{"compound": "Nb4VGe", "space_group": "Amm2, orthorhombic", "method": "PET-MAD-S 1.6 (machine-learned potential)", "remark": "doubtful: the cell and its end members may not have kept one structure", "energy of mixing from V5Ge and Nb5Ge in the Cmmm structure [meV/atom]": 25.85}
{"compound": "Nb3V2Ge", "space_group": "Cmmm", "method": "BLYP", "remark": "doubtful: it includes the strain energy of another functional's geometry", "energy of mixing from V5Ge and Nb5Ge in the Cmmm structure [meV/atom]": 42.65}